ωB97M-V//ωB97X-D3(BJ) run on the gas-phase dissociation CH2SH⁻ → HSCH + H⁻, parent molecule: sulfanylmethyl radical (remark: not checked against measurements) finished: energy of dissociation at 0 K = 3.49 eV
RPBE on r2SCAN+rVV10 geometries run on Cs adatom on a free-standing 1H-MoS2 monolayer with a nearest-neighbour S divacancy in the top layer (remark: the same calculation in r2SCAN+rVV10 missed its lab check) finished: binding energy at the global-minimum site with respect to the free atom, positive if bound = 2.46 eV, relative energy of the permeation transition state (reference: isolated atom) = 9.67 eV, energy at the most stable site relative to an adatom on the pristine sheet = -1.08 eV, energy change from an adatom on the pristine sheet to the transition state for crossing the sheet = 11.05 eV